Simulation summary

CsSr₂PaO₅ (space group Immm, #71) | r²SCAN | EFG tensor eigenvalue Vzz for Cs 13.8 ×10²¹ V/m² | EFG asymmetry parameter η at the Cs site 0.13 | Cs quadrupolar coupling constant CQ (absolute value) 1.15 MHz | highest NQR transition frequency for Cs 0.245 MHz | EFG tensor eigenvalue Vzz for Sr 6.65 ×10²¹ V/m² | EFG asymmetry parameter η at the Sr site 0.12
CsKSiTe₂S (space group P-1, #2) | r2SCAN+rVV10 | EFG tensor eigenvalue Vzz for Cs -6.05 ×10²¹ V/m² | EFG asymmetry parameter η at the Cs site 0.59 | Cs quadrupolar coupling constant CQ (absolute value) 0.502 MHz | highest NQR transition frequency for Cs 0.104 MHz | EFG tensor eigenvalue Vzz for K 0.66 ×10²¹ V/m² | EFG asymmetry parameter η at the K site 0.74
C6H14CuO8 (space group P21/c) | r2SCAN+rVV10 | EFG tensor eigenvalue Vzz for Cu -19.5 ×10²¹ V/m² | EFG asymmetry parameter η at the Cu site 0.26 | Cu quadrupolar coupling constant CQ (absolute value) 104 MHz | highest NQR transition frequency for Cu 52.6 MHz
K₂PuSnTe₄ (space group P2/m, #10) | r2SCAN+rVV10 | EFG tensor eigenvalue Vzz for Sn 2.25 ×10²¹ V/m² | EFG asymmetry parameter η at the Sn site 0.04
YPt2Ga (space group P63/mmc) | r²SCAN | EFG tensor eigenvalue Vzz for Y -4.43 ×10²¹ V/m² | EFG asymmetry parameter η at the Y site 0.00 | EFG tensor eigenvalue Vzz for Ga 8.27 ×10²¹ V/m² | EFG asymmetry parameter η at the Ga site 0.00 | Ga quadrupolar coupling constant CQ (absolute value) 34.2 MHz | highest NQR transition frequency for Ga 17.1 MHz
Cs₂KMn(CN)₆ (space group P2₁/c, #14) | r²SCAN | EFG tensor eigenvalue Vzz for Cs -2.91 ×10²¹ V/m² | EFG asymmetry parameter η at the Cs site 0.66 | Cs quadrupolar coupling constant CQ (absolute value) 0.241 MHz | highest NQR transition frequency for Cs 0.049 MHz | EFG tensor eigenvalue Vzz for K 0.59 ×10²¹ V/m² | EFG asymmetry parameter η at the K site 0.88
Y₁₀Ge₃Te₃ (space group P-62m, #189) | r²SCAN | EFG tensor eigenvalue Vzz for Ge 5.29 ×10²¹ V/m² | EFG asymmetry parameter η at the Ge site 0.35 | Ge quadrupolar coupling constant CQ (absolute value) 25.1 MHz | highest NQR transition frequency for Ge 4.14 MHz | EFG tensor eigenvalue Vzz for Te 3.31 ×10²¹ V/m² | EFG asymmetry parameter η at the Te site 0.70
TiCuZn (space group P4/nmm) | r²SCAN | EFG tensor eigenvalue Vzz for Ti 0.82 ×10²¹ V/m² | EFG asymmetry parameter η at the Ti site 0.00 | Ti quadrupolar coupling constant CQ (absolute value) 4.92 MHz | highest NQR transition frequency for Ti 1.05 MHz | EFG tensor eigenvalue Vzz for Cu -1.74 ×10²¹ V/m² | EFG asymmetry parameter η at the Cu site 0.00
BaPdP₂O₇ (space group Pnma, #62) | r²SCAN | EFG tensor eigenvalue Vzz for Ba -9.25 ×10²¹ V/m² | EFG asymmetry parameter η at the Ba site 0.18 | Ba quadrupolar coupling constant CQ (absolute value) 52.8 MHz | highest NQR transition frequency for Ba 26.5 MHz
TiNbSn₂Sb₂ (space group P4mm, #99) | r²SCAN | EFG tensor eigenvalue Vzz for Ti -3.15 ×10²¹ V/m² | EFG asymmetry parameter η at the Ti site 0.00 | Ti quadrupolar coupling constant CQ (absolute value) 18.8 MHz | highest NQR transition frequency for Ti 4.04 MHz | EFG tensor eigenvalue Vzz for Nb -7.80 ×10²¹ V/m² | EFG asymmetry parameter η at the Nb site 0.00
Sr₂PdPt₃As₄ (space group P-4m2, #115) | r²SCAN | EFG tensor eigenvalue Vzz for Sr 0.39 ×10²¹ V/m² | EFG asymmetry parameter η at the Sr site 0.74 | Sr quadrupolar coupling constant CQ (absolute value) 2.88 MHz | highest NQR transition frequency for Sr 0.459 MHz
Cu₃Co(OH)₆Cl₂ (space group C2/m, #12) | r2SCAN+U | EFG tensor eigenvalue Vzz for Co -9.72 ×10²¹ V/m² | EFG asymmetry parameter η at the Co site 0.92 | Co quadrupolar coupling constant CQ (absolute value) 98.7 MHz | highest NQR transition frequency for Co 19.2 MHz | EFG tensor eigenvalue Vzz for Cl 2.66 ×10²¹ V/m² | EFG asymmetry parameter η at the Cl site 0.08
TlGa2Cl8 (space group C2/m) | r2SCAN+rVV10 | EFG tensor eigenvalue Vzz for Tl 9.29 ×10²¹ V/m² | EFG asymmetry parameter η at the Tl site 0.57 | EFG tensor eigenvalue Vzz for Ga -4.84 ×10²¹ V/m² | EFG asymmetry parameter η at the Ga site 0.04 | Ga quadrupolar coupling constant CQ (absolute value) 20.0 MHz | highest NQR transition frequency for Ga 10.0 MHz
Sc₂CrC₂ (space group C2/m, #12) | r²SCAN | EFG tensor eigenvalue Vzz for Cr -11.8 ×10²¹ V/m² | EFG asymmetry parameter η at the Cr site 0.96 | Cr quadrupolar coupling constant CQ (absolute value) 42.9 MHz | highest NQR transition frequency for Cr 24.5 MHz
HfTi4Rh5 (space group P4/mmm) | r²SCAN | EFG tensor eigenvalue Vzz for Hf -14.2 ×10²¹ V/m² | EFG asymmetry parameter η at the Hf site 0.00 | Hf quadrupolar coupling constant CQ (absolute value) 1158 MHz | highest NQR transition frequency for Hf 248 MHz
MgZn₂Rh₃O₈ (space group R-3m, #166) | r²SCAN | EFG tensor eigenvalue Vzz for Mg 0.12 ×10²¹ V/m² | EFG asymmetry parameter η at the Mg site 0.00 | Mg quadrupolar coupling constant CQ (absolute value) 0.584 MHz | highest NQR transition frequency for Mg 0.175 MHz | EFG tensor eigenvalue Vzz for Zn 2.02 ×10²¹ V/m² | EFG asymmetry parameter η at the Zn site 0.00
C6H5IO (space group P212121) | r2SCAN+rVV10 | EFG tensor eigenvalue Vzz for O 14.6 ×10²¹ V/m² | EFG asymmetry parameter η at the O site 0.92 | O quadrupolar coupling constant CQ (absolute value) 9.03 MHz | highest NQR transition frequency for O 2.42 MHz | EFG tensor eigenvalue Vzz for I 107 ×10²¹ V/m² | EFG asymmetry parameter η at the I site 0.07
RhIr₂Zn₃Ga₃ (space group P-62m, #189) | r²SCAN | EFG tensor eigenvalue Vzz for Zn -4.97 ×10²¹ V/m² | EFG asymmetry parameter η at the Zn site 0.29 | Zn quadrupolar coupling constant CQ (absolute value) 14.7 MHz | highest NQR transition frequency for Zn 4.33 MHz | EFG tensor eigenvalue Vzz for Ga 8.50 ×10²¹ V/m² | EFG asymmetry parameter η at the Ga site 0.65
HfZr₂Ni₄Bi₂Sb₂ (space group I-42m, #121) | r²SCAN | EFG tensor eigenvalue Vzz for Bi -26.3 ×10²¹ V/m² | EFG asymmetry parameter η at the Bi site 0.64 | Bi quadrupolar coupling constant CQ (absolute value) 268 MHz | highest NQR transition frequency for Bi 43.2 MHz | EFG tensor eigenvalue Vzz for Sb -6.67 ×10²¹ V/m² | EFG asymmetry parameter η at the Sb site 0.94
La₄N₂Te₂Se (space group C2/m, #12) | r2SCAN+rVV10 | EFG tensor eigenvalue Vzz for Se -5.12 ×10²¹ V/m² | EFG asymmetry parameter η at the Se site 0.75
MgNb₂O₆ (magnesium niobate) (space group C2/m, #12) | r²SCAN | EFG tensor eigenvalue Vzz for Mg -3.02 ×10²¹ V/m² | EFG asymmetry parameter η at the Mg site 0.60 | Mg quadrupolar coupling constant CQ (absolute value) 14.5 MHz | highest NQR transition frequency for Mg 4.11 MHz | EFG tensor eigenvalue Vzz for Nb 7.22 ×10²¹ V/m² | EFG asymmetry parameter η at the Nb site 0.59
Cs₂TiBr₂F₄ (space group I4/mmm, #139) | r2SCAN+rVV10 | EFG tensor eigenvalue Vzz for F 2.97 ×10²¹ V/m² | EFG asymmetry parameter η at the F site 0.52
Zr₃AuIn₂ (space group P4/mmm, #123) | r²SCAN | EFG tensor eigenvalue Vzz for In -15.0 ×10²¹ V/m² | EFG asymmetry parameter η at the In site 0.00 | In quadrupolar coupling constant CQ (absolute value) 279 MHz | highest NQR transition frequency for In 46.6 MHz
MgMnI₄ (space group R-3m, #166) | r2SCAN+U+rVV10 | EFG tensor eigenvalue Vzz for Mg 0.00 ×10²¹ V/m² | EFG tensor eigenvalue Vzz for Mn -0.029 ×10²¹ V/m² | EFG asymmetry parameter η at the Mn site 0.00 | Mn quadrupolar coupling constant CQ (absolute value) 0.235 MHz | highest NQR transition frequency for Mn 0.070 MHz